Within r²SCAN+U, Ca1 O12 Pd3 V4 (R-3, No. 148) is found to have an interband ε2 (0.5 eV) of 4.7, an interband ε2 (0.75 eV) of 9.7, an interband ε2 (1 eV) of 12, an interband ε2 (1.25 eV) of 9.9, an interband ε2 (1.5 eV) of 7.5 and an interband ε2 (2 eV) of 4.9.
B2 Ru5 Ta2 Zn1 (P4/mbm, No. 127) was studied in r2SCAN, where its interband ε2 (3 eV) equals 24 and its interband ε2 (5 eV) equals 14.